TASK on r2SCAN geometries predicts that Sb-doped β-Ga<sub>2</sub>O<sub>3</sub> (C2/m, 8.33% of Ga sites substituted, 3.2×10²¹ cm⁻³) (charge-neutral periodic doping, site bonded to 6 oxygen atoms, cell fixed to the undoped r2SCAN lattice, dopant site symmetry m, no spin-orbit interaction) (remark: not checked against measurements) has a mean energy of the Sb p level in the conduction band (above the valence band edge) of 7.45 eV, a bottom of the Sb p level in the conduction band (above the valence band edge) of 6.39 eV, a top of the Sb p level in the conduction band (above the valence band edge) of 9.11 eV, a filling of the Sb p level in the conduction band of 0.0 % and a share on Sb of the Sb p level in the conduction band of 33 %.
DFT-r2SCAN predicts that ZnO (space group P63mc) doped with 2.6×10²¹ cm⁻³ Sb (6.25% of the Zn sublattice) (periodic array of neutral dopants, at the undoped r2SCAN lattice, site symmetry 1, no spin-orbit coupling) (remark: not checked against measurements; another form is close in energy, and other methods may prefer it) has a mean energy of the Sb p level in the conduction band (above the valence band edge) of 3.99 eV, a bottom of the Sb p level in the conduction band (above the valence band edge) of 3.03 eV, a top of the Sb p level in the conduction band (above the valence band edge) of 5.42 eV, a filling of the Sb p level in the conduction band of 0.0 % and a share on Sb of the Sb p level in the conduction band of 35 %.
HSE06 on r2SCAN geometries gives Sb-substituted InGaZnO<sub>4</sub> (R3m, 11.1% of the Ga sublattice, 1.4×10²¹ cm⁻³) (Ga and Zn on separate crystal planes, periodically arranged neutral dopants, cell fixed to the undoped r2SCAN one, spin-orbit interaction omitted) (remark: not checked against measurements) a mean energy of the Sb p level in the conduction band (above the valence band edge) of 5.72 eV, a bottom of the Sb p level in the conduction band (above the valence band edge) of 5.56 eV, a top of the Sb p level in the conduction band (above the valence band edge) of 5.79 eV, a filling of the Sb p level in the conduction band of 0.0 % and a share on Sb of the Sb p level in the conduction band of 36 %.
DFT-r2SCAN gives Sb-substituted InGaZnO<sub>4</sub> (R3m, 25% of the In sublattice, 3.1×10²¹ cm⁻³) (Ga and Zn on separate crystal planes, periodically arranged neutral dopants, cell fixed to the undoped r2SCAN one, spin-orbit interaction omitted) (remark: not checked against measurements) a mean energy of the Sb p level in the conduction band (above the valence band edge) of 5.41 eV, a bottom of the Sb p level in the conduction band (above the valence band edge) of 4.30 eV, a top of the Sb p level in the conduction band (above the valence band edge) of 6.30 eV, a filling of the Sb p level in the conduction band of 0.0 % and a share on Sb of the Sb p level in the conduction band of 36 %.
TASK on r2SCAN geometries gives InGaZnO4 (R3m) with Sb on 25% of the Zn sites (3.1×10²¹ cm⁻³) (crystal with Ga and Zn in separate layers, periodic array of neutral dopants, at the undoped r2SCAN lattice, site symmetry m, no spin-orbit coupling) (remark: not checked against measurements; its carriers are neither clearly free nor bound; the valence band edge is ill-defined) a mean energy of the Sb p level in the conduction band (above the valence band edge) of 5.58 eV, a bottom of the Sb p level in the conduction band (above the valence band edge) of 4.72 eV, a top of the Sb p level in the conduction band (above the valence band edge) of 6.54 eV, a filling of the Sb p level in the conduction band of 0.0 % and a share on Sb of the Sb p level in the conduction band of 38 %.
DFT-r2SCAN gives ZnO (space group P63mc) doped with 1.2×10²¹ cm⁻³ Sb (2.78% of the Zn sublattice) (ordered doping, neutral 3m-symmetry centers, lattice parameters constrained to undoped r2SCAN values, excluding spin-orbit coupling) (remark: not checked against measurements; another form is close in energy, and other methods may prefer it) a mean energy of the Sb p level in the conduction band (above the valence band edge) of 3.48 eV, a bottom of the Sb p level in the conduction band (above the valence band edge) of 3.46 eV, a top of the Sb p level in the conduction band (above the valence band edge) of 3.51 eV, a filling of the Sb p level in the conduction band of 0.0 % and a share on Sb of the Sb p level in the conduction band of 36 %.
TASK on r2SCAN geometries predicts that R3m-structured InGaZnO<sub>4</sub> with 7.7×10²⁰ Sb atoms per cubic centimeter in place of 6.25% of its Ga atoms (Ga and Zn on separate crystal planes, periodically arranged neutral dopants, cell fixed to the undoped r2SCAN one, spin-orbit interaction omitted) (remark: not checked against measurements) has a mean energy of the Sb p level in the conduction band (above the valence band edge) of 5.32 eV, a bottom of the Sb p level in the conduction band (above the valence band edge) of 5.06 eV, a top of the Sb p level in the conduction band (above the valence band edge) of 5.49 eV, a filling of the Sb p level in the conduction band of 0.0 % and a share on Sb of the Sb p level in the conduction band of 31 %.